DFT results

formula; system; functional; remark; result
AsH3 adsorbed on α-cristobalite SiO2(101) with 4.9 F per nm²; coverage 0.61 per nm², intact; r²SCAN+rVV10; -; "shortest nonbonded distance from adsorbate As to surface Si 3.94 Å; largest change in As-H bond length on adsorption -0.002 Å"
MgO (magnesia); substitutional Al on the Mg site next to substitutional Li on the Mg site, most stable geometry for each charge state; DFT-HSE06; "the supercell may bias an open shell's anisotropy; a charge isn't stable at this strain; not checked against measurements"; transition level above the valence band top at -2% biaxial strain in the (001) plane in the most favourable orientation (+1/0) -0.021 eV